Simulation summary

monoclinic Y4PS (space group C2/m)
functional: r2SCAN+rVV10
calculated bandgap energy: 0.00 eV

La3Ir0.625Nb0.375O7 (space group Cmcm), random mixed crystal
functional: HSE06
calculated bandgap energy: 1.67 eV

Ba0.754Ca0.246O (space group Fm-3m), random mixed crystal
functional: HSE06
calculated bandgap energy: 3.63 eV

CaVScO4 (space group P21/c), random mixed crystal
functional: HSE06
calculated bandgap energy: 2.86 eV